compound	system	theory	remark	charge state stable throughout the band gap of GaN [e]
O vacancy with added 2 F near the interface of SiO2 on the polar faces of GaN	0.7 Å into amorphous SiO₂ from interface 1 (Ga face, (0001), of GaN)	r2SCAN	one site in one model; shallow levels aren't counted	0.00
N vacancy with added 2 F near the interface of Al2O3 on GaN(0001)	interface 1 (Al₂O₃ on Ga-polar GaN(0001)), 1.5 Å into the GaN	r2SCAN	one site in one model; shallow levels aren't counted	1